Calculated properties

DD-PBE0 on r2SCAN geometries gives an additional molybdenum atom in the amorphous GeS2 matrix (mean over cells' lowest sites) (remark: not checked against measurements; a learned potential made the glass; the guest binds to a flaw of the glass in some cells; this method may prefer other sites; inside a band) a transition level (4+/3+) above Ev of -0.62 eV.
r2SCAN meta-GGA predicts that the Hf-F pair (HfLa–FO) in A-lanthanum oxide (in its lowest form at each charge) (remark: not checked against measurements) has a transition level (+/−) above Ev of 4.02 eV, a dε(+1/-1)/dP, referenced to the VBM of 9 meV/GPa and a rate of change with pressure of EC − ET for the (+1/-1) level of -7 meV/GPa.
DD-r2SCAN predicts that the vacancy-Ge pair (VGa–GeGa) in GaN (gallium nitride) (net spin 3 μB at charge +1 and 2 μB at charge 0) (remark: the spin is unsure) has a donor level (+/0) above Ev of 1.27 eV and a donor level (+/0) below Ec of 2.42 eV.
HISS gives P on O's site in β-Ga2O3 (C2/m) (on the O site with 3 Ga neighbours at a mean 1.91 Å, net spin 0 μB at charge +1 and 1 μB at charge 0, in a metastable form at charge +1) (remark: one charge is never the lowest (negative U); this method missed its lab check) a donor level (+/0) above Ev of 3.76 eV and a donor level (+/0) below Ec of 1.63 eV.
r2SCAN with HSE06 band edges gives substitutional Sr on the Al site (SrAl) in InAlP2 (P-4m2, no. 115) (remark: this method missed its lab check) an acceptor level (0/−) above Ev of 0.51 eV and an acceptor level (0/−) below Ec of 1.75 eV.
r2SCAN+rVV10 gives substitutional Ta at the W site in a freestanding 2H-WS2 monolayer under a compressive biaxial strain of 2% (remark: depends on the cell's size; such values missed their lab check) an acceptor level (0/−) above Ev of 0.51 eV, an acceptor level (0/−) below Ec of 1.59 eV and a CTL (0/-1) w.r.t. vacuum of -5.35 eV.
r2SCAN with HSE06 band edges predicts that substitutional N on the O site (NO) in c-indium oxide (remark: an unsure finite-size correction; the host's gap may be too narrow; this method missed its lab check) has a transition level (5+/3+) above Ev of 0.61 eV and a transition level (5+/3+) below Ec of 1.99 eV.
HSEsol predicts that Sc on Hf's site next to interstitial H in monoclinic HfO2 (P21/c) (in its lowest form at each charge) (remark: not checked against measurements) has a donor level (+/0) above Ev of 0.28 eV, a dε(+1/0)/dP, referenced to the VBM of 0 meV/GPa and a rate of change with pressure of EC − ET for the (+1/0) level of 11 meV/GPa.
HSE06 hybrid DFT gives the vacancy-Hf pair (VN–HfAl) in AlN (aluminum nitride) (net spin 2 μB at charge 0 and 1 μB at charge -1) an acceptor level (0/−) above Ev of 4.28 eV and an acceptor level (0/−) below Ec of 1.32 eV.
HSE06 hybrid DFT gives the H-Si pair (H_i–Si_As) in c-boron arsenide (in its lowest form at each charge) (remark: the pair may not be bound; not checked against measurements) a transition level (0/2−) above Ev of 1.81 eV, a dε(0/-2)/dP, referenced to the VBM of 1 meV/GPa and a rate of change with pressure of EC − ET for the (0/-2) level of -8 meV/GPa.
DD-RSH-CAM predicts that a Mo interstitial defect (Mo_i) in m-zirconia (remark: a lower state may be missing; less sure for a partly filled d or f shell; a charge may not be stable; this method missed its lab check) has an acceptor level (0/−) above Ev of 5.80 eV, an acceptor level (0/−) below Ec of 0.53 eV, a double acceptor level (−/2−) above Ev of 5.89 eV and a double acceptor level (−/2−) below Ec of 0.44 eV.
DD-r2SCAN predicts that Sb on Si's site next to interstitial N in diamond cubic Si (Fd-3m) (in its lowest form at each charge) has a donor level (+/0) above Ev of 0.39 eV, a dε(+1/0)/dP, referenced to the VBM of 10 meV/GPa and a rate of change with pressure of EC − ET for the (+1/0) level of -27 meV/GPa.